We ran ωB97M-V//ωB97X-D3(BJ) on the gas-phase dissociative ionization e⁻ + AuMe(C2H4) → AuMe⁺ + C2H4 + 2 e⁻ (remark: not checked against measurements) and found that its thermochemical threshold energy at 0 K is 10.43 eV.
We ran B2GP-PLYP-D3(BJ)//ωB97X-D3(BJ) on GeCl$_2$(OH)⁻ formation through loss of neutral OH in DEA to gaseous GeCl$_2$(OH)$_2$ (remark: not checked against measurements) and found that its thermochemical threshold energy at 0 K is 0.76 eV.
We ran ωB97M-V//ωB97X-D3(BJ) on the gas-phase dissociative electron attachment e⁻ + IrCp2 → IrCp⁻ + Cp (remark: not checked against measurements) and found that its thermochemical threshold energy at 0 K is 3.49 eV.
We ran ωB97M-V//ωB97X-D3(BJ) on the GaH(NH$_2$)⁺ + NH$_2$ + 2e⁻ channel in electron ionization of gas-phase GaH(NH$_2$)$_2$ (remark: not checked against measurements) and found that its thermochemical threshold energy at 0 K is 10.62 eV.